## isolated slab with 6 metal-atom layers built from bulk P42/nmc HfO2 in the (101) orientation, orientation given for a 3.6 × 3.6 × 5.2 Å bulk cell, uncapped, lanthanum doping in the second cation plane, 2 La in place of Hf with 1 oxygen vacancy per 45 Å² cell
LDA on r2SCAN+rVV10 geometries results
remark: not checked against measurements; the doped film is only metastable
solution energy (taking up hexagonal La2O3 and giving off monoclinic HfO2): -0.455 eV per La
change on doping in the vacuum-level step (face near the dopants minus far face): -1.25 eV

## a free-standing (-111) film of 6 cation layers cut from monoclinic (P21/c) ZrO2, bare, doped with 1 La for Zr and 1 interstitial H per 44 Å² cell, dopants in the outermost cation layer
PBEsol on r2SCAN+rVV10 geometries results
remark: not checked against measurements
solution energy (taking up hexagonal La2O3 and H2O and giving off monoclinic ZrO2): -1.667 eV per La
change on doping in the vacuum-level step (face near the dopants minus far face): -1.15 eV